First-principles data

[r2SCAN+rVV10//rev-vdW-DF2] N2O* dissociation to N2* + O* on CO/Mo(110) with 10.7 CO species/nm², 1.12 nm² cell (remark: the same calculation in rev-vdW-DF2 missed its lab check on clean surfaces' barriers; the layer rearranges into a higher form than its reference, and a lower one may exist): reverse E_a relative to isolated adsorbed products = 3.02 eV
[RPBE//rev-vdW-DF2] reaction SiH3CH3* → CH3* + SiH3* on Ni-terminated δ-Ni2Si(100) (axes b < a < c) precovered with 2.9 PF3 per nm², 1.05 nm² cell (remark: the layer rearranges into a higher form than its reference, and a lower one may exist; the barrier may be too high, as the path starts above the reactants' lowest state): reverse E_a relative to isolated adsorbed products = 1.24 eV
[r2SCAN+rVV10//rev-vdW-DF2] Ru(0001) surface step CH3CH2I(a) → CH2CH2I(a) + H(a) (1.9 MeCp/nm² preadsorbed), 1.59 nm² cell (remark: the same calculation in rev-vdW-DF2 missed its lab check on clean surfaces' barriers; an adsorbed state may be short-lived; the saddle is mainly another motion than the bond's breaking; further bonds break past the saddle): reverse E_a relative to isolated adsorbed products = 0.05 eV
[RPBE//rev-vdW-DF2] H loss from SiH3Cl* to give SiH2Cl* and H* on the Si-terminated (10-12) facet of NbSi2 already carrying 13.7 Si adatoms per nm², 1.53 nm² cell (remark: the surface itself rearranges; the layer has a lower arrangement that the search missed): reverse E_a relative to isolated adsorbed products = 1.62 eV
[RPBE//rev-vdW-DF2] the reaction SiH3CH3* → SiH2CH3* + H* on Si-terminated Mo3Si(110) precovered with 17.7 F per nm², 1.35 nm² cell (remark: the surface itself rearranges; the layer rearranges into a higher form than its reference, and a lower one may exist; an adsorbed state may be short-lived): reverse E_a relative to isolated adsorbed products = 1.25 eV
[optB88-vdW//rev-vdW-DF2] HCN* → CN* + H* step on an Ir(111) surface pre-dosed with 6.8 CN per nm², 1.03 nm² cell (remark: the same calculation in rev-vdW-DF2 missed its lab check on clean surfaces' barriers; the layer rearranges into a higher form than its reference, and a lower one may exist; the barrier may be too high, as the path starts above the reactants' lowest state; the search may have missed a lower arrangement of the layer): reverse E_a relative to isolated adsorbed products = 0.54 eV